Calculated properties

1. rock-salt InAs [Fm-3m], interstitial O: r2SCAN meta-GGA binding energy of an extra oxygen atom to the host lattice 1.80 eV, lattice volume expansion due to a single oxygen interstitial 13.1 Å³, change in total cell magnetisation on addition of one oxygen atom 0.00 μB
2. AlMo2C MAX phase, O interstitial defect: r2SCAN meta-GGA binding energy of an extra oxygen atom to the host lattice 3.33 eV, lattice volume expansion due to a single oxygen interstitial 4.9 Å³, change in total cell magnetisation on addition of one oxygen atom 0.00 μB
3. Nb2HfC2 [Immm, no. 71], O interstitial defect: r2SCAN meta-GGA binding energy of an extra oxygen atom to the host lattice 4.44 eV, lattice volume expansion due to a single oxygen interstitial -0.6 Å³, change in total cell magnetisation on addition of one oxygen atom 0.00 μB
4. La3PbSn6 [Cmmm], interstitial O: r2SCAN meta-GGA binding energy of an extra oxygen atom to the host lattice 3.23 eV, lattice volume expansion due to a single oxygen interstitial 8.7 Å³, change in total cell magnetisation on addition of one oxygen atom 0.00 μB
5. Rh17S15 [Pm-3m, no. 221], O interstitial defect: r2SCAN meta-GGA binding energy of an extra oxygen atom to the host lattice -0.06 eV, lattice volume expansion due to a single oxygen interstitial 2.3 Å³, change in total cell magnetisation on addition of one oxygen atom 0.00 μB
6. Nb4O5 [P4_2/nmc, no. 137], O self-interstitial: r2SCAN meta-GGA (remark: may include the filling of a band) binding energy of an extra oxygen atom to the host lattice 3.38 eV
7. theta-TaN, O interstitial defect: GGA-PBEsol binding energy of an extra oxygen atom to the host lattice -0.20 eV, lattice volume expansion due to a single oxygen interstitial 10.2 Å³, change in total cell magnetisation on addition of one oxygen atom 0.00 μB
8. Hf5N2 [C2/c, no. 15], O interstitial defect: r2SCAN meta-GGA binding energy of an extra oxygen atom to the host lattice 5.31 eV, lattice volume expansion due to a single oxygen interstitial -0.2 Å³, change in total cell magnetisation on addition of one oxygen atom 0.00 μB